Crystal  Symmetry  System  Method  Remark  Result
Ti6Mo2Al3Co  Cmmm  -  PET-OMat-S (machine-learned potential)  -  heat of formation -0.34 eV/atom
MgAg₂SiSSe₃  No. 8  Au substitutional on Ag (AuAg), site fraction 1/8  r2SCAN  doubtful: a label or description may not fit the structure that was computed  average bond length at the dopant site (4 nearest neighbors) 2.742 angstrom
NaCaClBr2  Cmcm  (100) surface, 8.2 Å film  WC  doubtful: it includes the strain energy of another functional's geometry  surface energy σ 0.38 J m⁻²
SrRh2Bi2  P21/m  (010) surface, 7.1 Å film  PBEsol  -  DOS within ~0.2 eV of E_F 0.696 states/eV per atom
YAu3Ga2  C2/m  -  HSE06  -  DOS within ~0.4 eV of E_F 0.283 states/eV per atom
Ti₃Zr₂C₂N₃  No. 12  -  SCAN  -  DOS within ~0.4 eV of E_F 0.316 states/eV per atom
PuReB2  Pnma  -  r2SCAN  -  DOS within ~0.4 eV of E_F 0.743 states/eV per atom; maximum spin magnetic moment on a single atom 4.497 μ_B
TiNbSi₄ (110)  No. 12  thickness t = 10.2 Å  r2SCAN+D3(BJ)  -  surface energy σ 2.19 J m⁻²
ScTaRuIr  No. 216  neutral Sc vacancy (VSc), 32-atom supercell  PBEsol  -  DOS within ~0.4 eV of E_F 0.750 states/eV per atom
Ba₄TeI₄  No. 12  -  HSEsol  -  DOS within ~0.2 eV of E_F 0.360 states/eV per atom
Ca₂MgNi₂  No. 12  Mn substitutional on Mg (MnMg), site fraction 1/7  HSEsol  -  DOS within ~0.4 eV of E_F 0.344 states/eV per atom; spin polarisation near the Fermi level -1.89 %; total spin magnetic moment of the cell 4.865 μ_B; maximum spin magnetic moment on a single atom 4.184 μ_B
CuAl₇  No. 1  neutral Cu vacancy (VCu), 32-atom host supercell, Cu-rich regime  SevenNet-0 (machine-learned potential)  -  formation energy 0.57 eV
Pt₂AgZn₂ (100)  No. 127  thickness t = 11.0 Å  HSE06  -  calculated energy band gap 0.00 eV
Sr₃Cu₂Ge₃  No. 63  -  r2SCAN  -  DOS within ~0.4 eV of E_F 0.477 states/eV per atom
Pd₉Au₂Zn  No. 123  neutral N in an interstitial position (Nᵢ), 24-atom supercell  HSE06  doubtful  DOS within ~0.4 eV of E_F 0.556 states/eV per atom
Ni₂As (111)  No. 225  thickness t = 6.2 Å  PBEsol  -  surface energy σ 0.62 J m⁻²